Calculated properties

Q: What does DFT-LDA give for ordered Hf0.25Zr0.75SiSe in I4mm (remark: doubtful: it includes the strain energy of another functional's geometry)?
A: The energy of mixing from ZrSiSe and HfSiSe in the P4/nmm structure is -0.272 meV/atom.